DFT results

Task: estimate the PET-OMat corrected by r2SCAN, by classical dynamics result for Sm2Bi4O9 in P2 (element: O, temperature: 1200, vacancies: 2).
Answer: log₁₀ D*(O) (value or upper bound, 1200 K, 2% O vacancies, MD with a DFT-corrected MLIP) -5.51 cm²/s, log O-ion conductivity (or upper bound) at 1200 K with 2% O vacancies -0.03 log₁₀ of S/cm and Arrhenius activation energy of oxygen diffusivity with 2% of oxygen sites unoccupied from MD simulations using a DFT-corrected machine-learning potential 0.58 eV

Task: estimate the PET-MAD corrected by r2SCAN, by classical dynamics result for quartz-type boron arsenate (remark: an upper limit).
Answer: log₁₀ D*(O) (value or upper bound, 1200 K, 2% O vacancies, MD with a DFT-corrected MLIP) -7.82 cm²/s and log O-ion conductivity (or upper bound) at 1200 K with 2% O vacancies -2.24 log₁₀ of S/cm

Q: What does PET-MAD corrected by r2SCAN+U, by classical dynamics give for trigonal Ti2Ni3Ba5O15 in P-3m1 (element: O, temperature: 1200, vacancies: 2) (remark: an upper limit)?
A: The log₁₀ D*(O) (value or upper bound, 1200 K, 2% O vacancies, MD with a DFT-corrected MLIP) is -7.14 cm²/s and the log O-ion conductivity (or upper bound) at 1200 K with 2% O vacancies is -1.91 log₁₀ of S/cm.

Task: estimate the PET-OMat corrected by r2SCAN, by classical dynamics result for trigonal bismuth uranate (Bi2UO6) in P-3m1 (element: O, temperature: 1200, vacancies: 2).
Answer: log₁₀ D*(O) (value or upper bound, 1200 K, 2% O vacancies, MD with a DFT-corrected MLIP) -5.33 cm²/s and log O-ion conductivity (or upper bound) at 1200 K with 2% O vacancies 0.59 log₁₀ of S/cm

Task: estimate the PET-MAD corrected by r2SCAN+U, by classical dynamics result for hexagonal ordered Ba0.5Sr0.5NiO3 in P-6m2 (remark: an upper limit).
Answer: log₁₀ D*(O) (value or upper bound, 1200 K, 2% O vacancies, MD with a DFT-corrected MLIP) -7.90 cm²/s and log O-ion conductivity (or upper bound) at 1200 K with 2% O vacancies -2.45 log₁₀ of S/cm